Calculated properties

crystal  space group  theory  result
NiCu₄Au₅  P4/mmm  r2SCAN meta-GGA  average volume of nickel atoms by Bader partitioning 10.7 Å3; average volume of copper atoms by Bader partitioning 10.9 Å3; average volume of gold atoms by Bader partitioning 17.9 Å3
Ag₄ZnSn  P4/mmm  r2SCAN meta-GGA  average volume of silver atoms by Bader partitioning 18.2 Å3; average volume of zinc atoms by Bader partitioning 13.0 Å3; average volume of tin atoms by Bader partitioning 22.8 Å3
KPaGeO₅  C2/c  r2SCAN meta-GGA  average volume of potassium atoms by Bader partitioning 19.4 Å3; average volume of protactinium atoms by Bader partitioning 15.9 Å3; average volume of germanium atoms by Bader partitioning 8.3 Å3; average volume of oxygen atoms by Bader partitioning 17.3 Å3
BaLa₃Te₄  Cmmm  r²SCAN+rVV10  average volume of barium atoms by Bader partitioning 27.6 Å3; average volume of lanthanum atoms by Bader partitioning 25.4 Å3; average volume of tellurium atoms by Bader partitioning 45.2 Å3
Ag₂AuF₆  P2₁/c  r2SCAN meta-GGA  average volume of silver atoms by Bader partitioning 17.6 Å3; average volume of gold atoms by Bader partitioning 18.9 Å3; average volume of fluorine atoms by Bader partitioning 13.5 Å3
Ni₅Ga₂Al  I4/mmm  r2SCAN meta-GGA  average volume of nickel atoms by Bader partitioning 12.6 Å3; average volume of gallium atoms by Bader partitioning 11.4 Å3; average volume of aluminum atoms by Bader partitioning 5.7 Å3
Pd8AlGe2  C2/m  r2SCAN meta-GGA  average volume of palladium atoms by Bader partitioning 16.7 Å3; average volume of aluminum atoms by Bader partitioning 6.3 Å3; average volume of germanium atoms by Bader partitioning 12.4 Å3
Ba₂CaAg₃Sn₄  P4̄m2  r2SCAN meta-GGA  average volume of barium atoms by Bader partitioning 29.0 Å3; average volume of calcium atoms by Bader partitioning 15.2 Å3; average volume of silver atoms by Bader partitioning 27.0 Å3; average volume of tin atoms by Bader partitioning 33.8 Å3
Hf12ZrN7  R-3  r2SCAN meta-GGA  average volume of hafnium atoms by Bader partitioning 17.3 Å3; average volume of zirconium atoms by Bader partitioning 11.2 Å3; average volume of nitrogen atoms by Bader partitioning 11.9 Å3
Cu₂FeZr₃S₈  R3̄m  r2SCAN meta-GGA  average volume of copper atoms by Bader partitioning 14.0 Å3; average volume of iron atoms by Bader partitioning 10.9 Å3; average volume of zirconium atoms by Bader partitioning 12.5 Å3; average volume of sulfur atoms by Bader partitioning 25.0 Å3
Na₃TiV₂O₆  C2/m  r²SCAN+U  average volume of sodium atoms by Bader partitioning 7.5 Å3; average volume of titanium atoms by Bader partitioning 6.9 Å3; average volume of vanadium atoms by Bader partitioning 8.8 Å3; average volume of oxygen atoms by Bader partitioning 13.3 Å3
KAg₃Te₂  C2/m  r²SCAN+rVV10  average volume of potassium atoms by Bader partitioning 22.7 Å3; average volume of silver atoms by Bader partitioning 20.3 Å3; average volume of tellurium atoms by Bader partitioning 39.4 Å3
Sc4PdAg  F-43m  r2SCAN meta-GGA  average volume of scandium atoms by Bader partitioning 14.5 Å3; average volume of palladium atoms by Bader partitioning 32.1 Å3; average volume of silver atoms by Bader partitioning 30.5 Å3
Hf6ON  P-31c  r2SCAN meta-GGA  average volume of hafnium atoms by Bader partitioning 19.4 Å3; average volume of oxygen atoms by Bader partitioning 10.1 Å3; average volume of nitrogen atoms by Bader partitioning 11.2 Å3
C₂₁H₁₄BrClN₂  P1̄  r²SCAN+rVV10  average volume of carbon atoms by Bader partitioning 10.6 Å3; average volume of hydrogen atoms by Bader partitioning 6.6 Å3; average volume of nitrogen atoms by Bader partitioning 12.9 Å3; average volume of bromine atoms by Bader partitioning 35.4 Å3; average volume of chlorine atoms by Bader partitioning 28.9 Å3
YCu₄P₃  P4/nmm  r2SCAN meta-GGA  average volume of yttrium atoms by Bader partitioning 14.7 Å3; average volume of copper atoms by Bader partitioning 12.2 Å3; average volume of phosphorus atoms by Bader partitioning 17.8 Å3
Cu2TiS3  Cmc21  r2SCAN meta-GGA  average volume of copper atoms by Bader partitioning 13.5 Å3; average volume of titanium atoms by Bader partitioning 10.6 Å3; average volume of sulfur atoms by Bader partitioning 24.6 Å3
Mn2Ni3Zn  P4/mmm  r2SCAN meta-GGA  average volume of manganese atoms by Bader partitioning 11.0 Å3; average volume of nickel atoms by Bader partitioning 13.1 Å3; average volume of zinc atoms by Bader partitioning 11.5 Å3
ScZn₂Si  P4/mmm  r2SCAN meta-GGA  average volume of scandium atoms by Bader partitioning 10.7 Å3; average volume of zinc atoms by Bader partitioning 15.6 Å3; average volume of silicon atoms by Bader partitioning 20.8 Å3
SrAcPt₂  Amm2  r2SCAN meta-GGA  average volume of strontium atoms by Bader partitioning 18.7 Å3; average volume of actinium atoms by Bader partitioning 25.9 Å3; average volume of platinum atoms by Bader partitioning 31.6 Å3
Fe2Ni5Si  Pbam  r2SCAN meta-GGA  average volume of iron atoms by Bader partitioning 10.1 Å3; average volume of nickel atoms by Bader partitioning 11.2 Å3; average volume of silicon atoms by Bader partitioning 11.6 Å3
BiCu₃Se₄  Pmn2₁  r2SCAN meta-GGA  average volume of bismuth atoms by Bader partitioning 28.0 Å3; average volume of copper atoms by Bader partitioning 14.9 Å3; average volume of selenium atoms by Bader partitioning 28.5 Å3
SrAg₅Al₂  Immm  r2SCAN meta-GGA  average volume of strontium atoms by Bader partitioning 20.1 Å3; average volume of silver atoms by Bader partitioning 23.7 Å3; average volume of aluminum atoms by Bader partitioning 13.0 Å3
Remeika phase Nd₃Ir₄Sn₁₃  Pm3̄n  r2SCAN meta-GGA  average volume of neodymium atoms by Bader partitioning 20.6 Å3; average volume of iridium atoms by Bader partitioning 23.7 Å3; average volume of tin atoms by Bader partitioning 23.7 Å3